{"compound": "delta-yttrium sulfide", "space_group": "P21/m, monoclinic", "method": "r2SCAN0", "theoretical bandgap [eV]": 3.33, "measured": "band gap = 2.58 eV (monoclinic)"}